Simulation summary

formula  symmetry  system  functional  remark  result
amorphous In-Zn-O with In:Zn = 1:3  -  O atom (bonded to 1 In and 3 Zn; 2.61 Å from the defect) at interstitial H (charge -1; as H on metal; nearest metals Zn at 1.6 Å, Zn at 2.4 Å, Zn at 2.4 Å, Zn at 2.7 Å and Zn at 3.2 Å)  DFT-r2SCAN  not checked against measurements; a learned potential made the glass; usually not the lowest form at this charge; includes a lasting rearrangement of the glass; without the cell's charged background, about 0.2 eV higher per unit of positive charge; with the core hole its sign may differ  initial-state oxygen 1s core-electron binding energy minus its mean value in the film without defects -0.17 eV; O 1s binding energy shift in the initial-state approximation, relative to the same atom without the defect -0.36 eV
bare monoclinic HfO2(001)  -  etch step *HfF2 + HF(g) → *HfF2-F + H (on 1 O), where F is shared with Hf (HF splitting its H-F bond; once the site has reacted with 2 HF), 1.06 nm² cell  RPBE//r2SCAN+rVV10  not checked against measurements; the product is barely a minimum; the surface is metastable, as it has a lower form  ΔE<sub>rxn</sub> (separated reactants → product) 0.06 eV
gas-phase reaction AlH(CH<sub>3</sub>)<sub>2</sub> + H<sub>2</sub> → AlH<sub>2</sub>(CH<sub>3</sub>) + CH<sub>4</sub>  -  -  transition-state theory with Eckart tunneling on CCSD(T)//ωB97X-D3(BJ)  the same calculation in ωB97M-V missed its lab check on rates  decadic logarithm of the reaction rate constant in cm³ per molecule per second at 100 °C in the high-pressure limit -28.2; decadic logarithm of the reaction rate constant in cm³ per molecule per second at 200 °C in the high-pressure limit -24.9; decadic logarithm of the reaction rate constant in cm³ per molecule per second at 300 °C in the high-pressure limit -22.7; decadic logarithm of the reaction rate constant in cm³ per molecule per second at 400 °C in the high-pressure limit -21.1
amorphous In-Ga-O with In:Ga = 3:1  -  nearest metal to an H on metal at an O vacancy holding one H (charge -1; with two electrons trapped on metals)  HSE06 on r2SCAN geometries  such values missed their lab check, which had only other elements; a learned potential made the glass; most sites may ionize in a larger cell; some sites aren't minima in HSE06; most sites are probably less stable than at charge +1  mean absolute ¹¹⁵In NQCC (C_Q) for 7 sites occupied by In 312 MHz; lower end of the range of ¹¹⁵In C_Q magnitudes at 7 indium sites 80 MHz; maximum magnitude of the ¹¹⁵In quadrupolar coupling constant C_Q over 7 In sites 627 MHz; site-to-site variation in the absolute ¹¹⁵In quadrupole coupling constant C_Q (1σ, 7 indium sites) 175 MHz; ¹¹⁵In quadrupole coupling constant magnitude C_Q averaged over the 3 sites where the ¹¹⁵In bonds to 4 O and 1 H 328 MHz; ¹¹⁵In quadrupole coupling constant magnitude C_Q averaged over the 4 sites where the ¹¹⁵In bonds to 5 O and 1 H 299 MHz
amorphous In-Ga-O with In:Ga = 1:2  -  O atom (bonded to 3 Ga at 1.84 to 2.00 Å), pristine structure from quench run 5  r2SCAN with semicore states  such values missed their lab check; a learned potential made the glass  ¹⁷O QCC (C_Q) 5.14 MHz
the aqueous cleavage of the Ge-O bond of GeH2(GeH3)-OH (a cluster model of germanium) by HF  -  3 further explicit waters, etchant at 1 mol/L, associative path  PBE0-D3(BJ)/SMD//B3LYP-D4  this method missed its lab check; no saddle was found, so a constrained structure stands in for it  Gibbs energy at 25 °C of the second transition state, where the germanium–oxygen bond breaks, referenced to infinitely separated reactants 18.0 kJ/mol
SiO<sub>2</sub> on Si<sub>0.75</sub>Ge<sub>0.25</sub>(001) pseudomorphic to Si  -  Si dangling bond (backed by two Si and one Ge, a centre of the Pb family) with added NH2 near the interface, Si<sub>0.75</sub>Ge<sub>0.25</sub> side of interface 1, d = 0.9 Å  DFT-r2SCAN  one site in one model; the site was built around H, so may be tight; a lower structure may be missing; not checked against measurements  E<sub>B</sub> vs. free NH<sub>2</sub> radical, positive if bound, constant charge 0 3.72 eV; E<sub>bind</sub> (> 0 for bound) with respect to free NH<sub>2</sub>•, E<sub>F</sub> at VBM(Si<sub>0.75</sub>Ge<sub>0.25</sub>) 3.72 eV; E<sub>b</sub> (>0 bound, free NH<sub>2</sub> radical reference) at midgap E<sub>F</sub> of Si<sub>0.75</sub>Ge<sub>0.25</sub> 3.72 eV; binding energy of NH<sub>2</sub> (positive for bound) referenced to the free NH<sub>2</sub> radical, E<sub>F</sub> at the conduction-band minimum of Si<sub>0.75</sub>Ge<sub>0.25</sub> 3.49 eV
HZO  Pc  Sc<sub>Hf</sub>, net spin moment: 2 μB for charge +1, 1 μB for charge 0  DFT-HSE06  the same atoms are lower as another defect  configuration coordinate displacement ΔQ for the +1/0 transition 2.57 amu^½ Å; largest single-atom relaxation between charge states +1 and 0 0.17 angstrom
4H-silicon carbide  -  Ag<sub>Si</sub>, 4H, Si(h) site, charge state -1, 2 unpaired electrons, free-carrier scattering neglected, defect concentration 1×10²⁰ cm⁻³, directionally averaged  HSE06 (partly with r2SCAN force constants) + T-matrix and Boltzmann transport  the same calculation in r2SCAN missed its lab check on dopants that give free carriers; the defect's scattering is probably a little low; leaves out scattering by the defect's spin or reorientation; may not be converged in the phonon mesh; rough, as its electronic state depends on the k-points; the force constants are rough  κ<sub>L</sub> reduction at 300 K 75 %; additional thermal resistivity at 300 K 6.3 m K/kW
MoF<sub>2</sub>* → MoF* + F* on the Si-terminated Mo<sub>5</sub>Si<sub>3</sub>(110) surface  -  -  harmonic transition-state theory on rev-vdW-DF2  this method missed its lab check on barriers; no saddle, as the path falls straight to the products  log10 of the forward rate coefficient in s⁻¹ at 200 °C 12.3; log10 of the forward rate coefficient in s⁻¹ at 300 °C 12.4; log10 of the forward rate coefficient in s⁻¹ at 400 °C 12.4; log10 of the reverse rate constant in s⁻¹ at 300 °C, per site at unit coverages 8.2
(CH3)2NNH2 adsorbed on Ru(0001) precovered with 9.8 NH per nm²  -  1.02 nm² cell  RPBE//rev-vdW-DF2  the same calculation in rev-vdW-DF2 missed its lab check on clean surfaces  adsorption energy, with more negative values meaning stronger binding 0.02 eV
A-lanthanum oxide  -  (Zr<sub>La</sub>–Va<sub>La</sub>) defect complex, charge-state-specific ground-state geometry  DFT-HSE06  not checked against measurements  P<sub>min</sub> (q = -2, E<sub>F</sub> at VBM), lowest principal value of the elastic dipole tensor P<sub>ij</sub> (P > 0 for expansion) 0.0 eV; elastic dipole tensor, middle principal component, q = -2, E<sub>F</sub> at VBM, positive if the defect expands the lattice 4.0 eV; highest elastic dipole principal value for the defect with charge -2, Fermi level at the top of the valence band (expansion positive) 6.1 eV
bixbyite In2O3  Ia-3  N on O's site, charge +2, spin 1/2, about C1 symmetry, nucleus: O with 4 In at 2.09 to 2.29 Å, 3.23 Å from the atom with the most spin  DFT-HSE06  -  ¹⁷O A-tensor eigenvalue of smallest magnitude -2.64 MHz; intermediate-magnitude principal value of the ¹⁷O hyperfine tensor -2.70 MHz; oxygen-17 hyperfine interaction tensor eigenvalue farthest from zero -16.3 MHz; core correction A<sub>1c</sub> to the ¹⁷O Fermi-contact hyperfine coupling 3.76 MHz
short-circuited Cu(111)/wurtzite ZnO(0001)/Cu(111) capacitor  -  monodomain ferroelectric 8 cation layers thick, fcc Cu constrained to its in-plane lattice, abrupt interfaces  r2SCAN+rVV10  not checked against measurements; a band edge is near the Fermi level in r2SCAN+rVV10, so carriers may spill into the film  normal component of the zero-field polarization for the geometry of the film's central layers, measured from the centrosymmetric layered hexagonal structure 86.8 μC cm⁻²
cyclo[C(CH<sub>2</sub>)CHCHCHCH](ads) on Rh(100)  -  -  RPBE//rev-vdW-DF2  the same calculation in rev-vdW-DF2 missed its lab check  adsorption energy, with more negative values meaning stronger binding -2.34 eV; reaction energy of formation from gaseous CH<sub>4</sub> and gaseous H<sub>2</sub> 6.10 eV
C<sub>2</sub>H<sub>2</sub>* on Al/Ir-terminated IrAl(110) precovered with 15.6 Al*/nm²  -  cell cross-section 1.02 nm^2  rev-vdW-DF2  -  smallest bond length between C of the adsorbate and Al of the surface 1.95 angstrom; C–H bond length in the adsorbate 1.10 angstrom; adsorbate C–C bond length 1.51 angstrom
Al,Mo-codoped polar orthorhombic Hf<sub>0.5</sub>Zr<sub>0.5</sub>O<sub>2</sub> (Pca2₁) with 12.5% Al and 6.25% Mo on the cation sites  -  mechanically free, single Hf<sub>13</sub>Zr<sub>13</sub>Al<sub>4</sub>Mo<sub>2</sub>O<sub>64</sub> SQS, monodomain, long axis as 1, polarization as 3, sign of P taken from the fluorite reference  DFT (LDA)  not checked against measurements  33 component of the piezoelectric stress tensor e -2.53 C/m²; 31 component of the piezoelectric stress tensor e -2.66 C/m²; 32 component of the piezoelectric stress tensor e -2.61 C/m²; 15 component of the piezoelectric stress tensor e -0.58 C/m²; 24 component of the piezoelectric stress tensor e 0.72 C/m²
N(CH<sub>3</sub>)<sub>2</sub> ligand loss, Mo((CH<sub>3</sub>)<sub>3</sub>CN)2(N(CH<sub>3</sub>)<sub>2</sub>)2* → Mo((CH<sub>3</sub>)<sub>3</sub>CN)2(N(CH<sub>3</sub>)<sub>2</sub>)* + N(CH<sub>3</sub>)<sub>2</sub>*, on the (321) surface of molybdenum carrying 5.4 preadsorbed CH<sub>3</sub> per nm²  -  cell cross-section 1.67 nm^2  harmonic transition-state theory on rev-vdW-DF2  this method missed its lab check on clean surfaces' barriers; the barrier may be far too high, as the path may not begin at the reactant's lowest pose; the saddle has no imaginary mode on a rigid slab; the layer rearranges into a higher form than its reference, and a lower one may exist; the search may have missed a lower arrangement of the layer; may be too fast, as any rise to the separated fragments isn't counted  log10 of the reactive sticking coefficient at 300 °C, neglecting site blocking by the layer -5.0
the reaction CH3CH2CH2CH* → CH3CH2CH2C* + H* on Si/Ti-terminated C54-TiSi2(131) (axes a < b < c)  -  -  optB88-vdW//rev-vdW-DF2  the same calculation in rev-vdW-DF2 missed its lab check  intrinsic activation energy of the surface step, from the adsorbed reactant 0.83 eV
gallium nitride  -  (P<sub>N</sub>–Be<sub>i</sub>) defect complex, charge +1, spin 1/2, about Cs symmetry, nucleus: Ga with 4 N at 1.93 to 1.97 Å, 3.88 Å from the atom with the most spin  r2SCAN on HSE06 geometries  this charge is never the stable one; the isotropic part lacks core polarization; in a test radical the isotropic part was over 25% off the all-electron value  Fermi contact term for ⁶⁹Ga 51.2 MHz; dipolar hyperfine coupling T(⁶⁹Ga) (A∥ = A<sub>iso</sub> + 2T) 1.58 MHz
Co on Ir(111)-supported pseudomorphic bilayer Rh (one adatom)  -  -  transition-state theory on r2SCAN+rVV10 with PBEsol's prefactor  not checked against measurements; the program warned about an electronic state; the slab's magnetism may be an artefact; the added element's arrangement is assumed  site-to-site jump frequency per path along the easiest direction at 25 °C 3e+09 s⁻¹; site-to-site jump frequency per path along the easiest direction at 100 °C 1.2e+10 s⁻¹; site-to-site jump frequency per path along the easiest direction at 250 °C 6.2e+10 s⁻¹; site-to-site jump frequency per path along the easiest direction at 400 °C 1.5e+11 s⁻¹
unmodified ZrO<sub>2</sub>(001) in the monoclinic phase  -  ordered monolayer of the phosphonic acid C4H11O3P (R-PO(OH)2 → RPO3H* + H*, R = butyl, H* on a surface anion), grafting density 2.48 molecules/nm², 2 per simulation cell  BEEF-vdW on rev-vdW-DF2 geometries  this kind of calculation missed its lab check; such changes were mostly too negative; the surface may rebuild to a lower form; protons moved, so the layer isn't quite the equation's product; includes a rearrangement of the surface  work function shift ΔΦ on coating (vacuum-level step, excluding band bending) -1.64 eV
surface dissociation step CH<sub>3</sub>OH* + * → CH<sub>3</sub>O* + H* on Si/Ti-terminated Ti<sub>5</sub>Si<sub>3</sub>(0001)  -  -  harmonic transition-state theory on r2SCAN+rVV10//rev-vdW-DF2  the same calculation in rev-vdW-DF2 missed its lab check on barriers; run without spin, with rev-vdW-DF2's change with spin added; the program warned about an electronic state; the saddle is mainly another motion than the bond's breaking  log10 of the forward rate coefficient in s⁻¹ at 200 °C 11.1; log10 of the forward rate coefficient in s⁻¹ at 300 °C 11.3; log10 of the forward rate coefficient in s⁻¹ at 400 °C 11.5; log10 of the reverse rate constant in s⁻¹ at 300 °C, per site at unit coverages -15.2; base-10 logarithm of the reactive sticking coefficient at 300 °C 0.0
amorphous HfO<sub>2</sub>/monolayer WS<sub>2</sub> stack  -  Hf atom (bonded to 5 O at 2.07 to 2.17 Å and 1 Hf at 3.42 Å; 1.9 Å from the defect's centre; 5.0 Å into the amorphous HfO2 from the interface) at an O vacancy (charge 0; 3.2 Å into the amorphous HfO2 from the interface) in a stack  HSE06 ΔSCF on HSE06+D3(BJ) geometries  atoms' shifts narrowly missed their lab check; one small model of the interface; the frozen core made Hf's shifts 21% too large in test molecules  ΔE<sub>B</sub>(Hf 4f) relative to the same atom in the defect-free system -0.49 eV